Calculated properties

C substituting for O, with F added, near the a-SiO2/a-InGaZnO4 interface, 1.7 angstroms inside the InGaZnO4 (amorphous) from interface 1 by TASK (remark: one site in one model; one charge is only metastable; the glass itself may hold the carrier; the passivant doesn't stay bonded at the defect; includes a wider rearrangement of the stack; an unsure charge correction; the same calculation in HSE06 missed its lab check) => E_t − E_v (+5/+4), a-InGaZnO4 3.21 eV